DFT results

Formula; Symmetry; System; Functional; Remark; Result
cubic vanadium; Im-3m, No. 229; Sn_V defect, 1 of 32 replaced; HSE12s; -; density of states N(E) averaged over approximately E_F ± 0.4 eV 1.142 states/eV per atom
tetragonal zirconium monosulfide; P4/nmm, No. 129; -; OFR2; -; density of states N(E) averaged over approximately E_F ± 0.4 eV 0.592 states/eV per atom
hexagonal Zr2MoB6; P6/mmm, No. 191; neutral V_B defect, supercell of 27 atoms; SCAN+rVV10; -; density of states N(E) averaged over approximately E_F ± 0.4 eV 0.278 states/eV per atom
cubic MnCo2Sn; Fm-3m, No. 225; Bi_Sn defect, 1 of 8 replaced; DFT (PBEsol); -; "density of states N(E) averaged over approximately E_F ± 0.4 eV 0.427 states/eV per atom; spin polarisation in the vicinity of the Fermi level 46.50 %; maximum local spin moment 3.205 Bohr magnetons"
europium hafnate pyrochlore; -; -; EV93; -; "density of states N(E) averaged over approximately E_F ± 0.4 eV 0.588 states/eV per atom; spin polarisation in the vicinity of the Fermi level 99.02 %; maximum local spin moment 6.052 Bohr magnetons"
rhombohedral La8GeP3Te4; R-3m, No. 166; Br_Te defect (site 1 of 2), 1 of 8 replaced; DFT (PBEsol); -; density of states N(E) averaged over approximately E_F ± 0.4 eV 0.401 states/eV per atom
orthorhombic SrCuGe3; Fmm2, No. 42; -; HSE06 hybrid DFT; -; density of states N(E) averaged over approximately E_F ± 0.4 eV 0.191 states/eV per atom
monoclinic NbMo2Pt4Al4; Cm, No. 8; neutral V_Pt defect (next to 2 Al, 2 Mo, 2 Nb and 6 Pt), supercell of 33 atoms; DFT-LDA; doubtful: the average over energy may be far from the value at the Fermi level itself, and can even change the other way; density of states N(E) averaged over approximately E_F ± 0.4 eV 0.690 states/eV per atom
B1 titanium carbide; -; -; r2SCAN+SOC; -; density of states N(E) averaged over approximately E_F ± 0.4 eV 0.135 states/eV per atom
tetragonal Ca2Ni4CuGe3; P-4m2, No. 115; neutral Ni_Ge defect (4-fold site), supercell of 30 atoms; HSE06 hybrid DFT; -; density of states N(E) averaged over approximately E_F ± 0.4 eV 0.436 states/eV per atom
tetragonal Y4Rh3Bi8; P-4m2, No. 115; neutral Y_Bi defect (site 2 of 4), supercell of 30 atoms; HSE06 hybrid DFT; doubtful; density of states N(E) averaged over approximately E_F ± 0.4 eV 0.546 states/eV per atom
Ti2VSi2Ge; Cmmm; -; TM; -; density of states N(E) averaged over approximately E_F ± 0.4 eV 0.657 states/eV per atom
cubic Ba2WInO6; Fm-3m, No. 225; -; BEEF-vdW; -; density of states N(E) averaged over approximately E_F ± 0.4 eV 0.598 states/eV per atom
hexagonal CrCo7; P-6m2, No. 187; neutral V_Co defect (site 2 of 3), supercell of 24 atoms; DFT (PBEsol); doubtful; "density of states N(E) averaged over approximately E_F ± 0.4 eV 1.131 states/eV per atom; spin polarisation in the vicinity of the Fermi level -29.24 %; total spin moment m_s of the cell 19.29 Bohr magnetons; maximum local spin moment 1.630 Bohr magnetons"
tetragonal TaVMoRu; P4mm, No. 99; Ti_Mo defect, 1 of 8 replaced; HSE06 hybrid DFT; -; density of states N(E) averaged over approximately E_F ± 0.4 eV 0.388 states/eV per atom
orthorhombic Hf3Co3Ga; Cmcm, No. 63; Sn_Ga defect, 1 of 6 replaced; r2SCAN+SOC; -; density of states N(E) averaged over approximately E_F ± 0.4 eV 0.755 states/eV per atom